Calculations on N$_3$Nb$_2$Ta (No. 71) with PBE yield an energy of formation of -0.96 eV per atom.
Calculations on GaInS$_2$ (No. 160) with PBE+D2 (remark: doubtful: it includes the strain energy of another functional's geometry) yield an energy of formation of -0.52 eV per atom.
With PBE, we obtain for a nanosheet of MoTe$_4$Ti an energy of formation of -0.36 eV per atom.
Calculations on MnNi$_2$P$_2$Sc (No. 31) with PBEsol yield an energy of formation of -0.91 eV per atom.
Calculations on Ba2AuSbS4 (Pmmm) with PBEsol yield an energy of formation of -0.95 eV per atom.
Calculations on AlGaSb$_2$ (No. 115) with PET-OMat-S (machine-learned potential) yield an energy of formation of -0.14 eV per atom.
With PBE, we obtain for half-Heusler InLiSn an energy of formation of -0.20 eV per atom.
Calculations on AlB$_3$P$_4$ (No. 187) with PBE (remark: doubtful: it includes the strain energy of another functional's geometry) yield an energy of formation of 0.40 eV per atom.
With MACE-MPA-0 (machine-learned potential), we obtain for AlGaSe$_3$ (No. 148) an energy of formation of -0.58 eV per atom.
With r2SCAN, we obtain for Ba$_2$HfO$_6$Pb (No. 123) (remark: doubtful: it includes the strain energy of another functional's geometry) an energy of formation of -2.83 eV per atom.
Calculations on NbSe$_4$Ti (No. 187) with rev-vdW-DF2 yield an energy of formation of -0.96 eV per atom.
With PBEsol, we obtain for CoFe$_2$Ni (No. 187) an energy of formation of 0.07 eV per atom.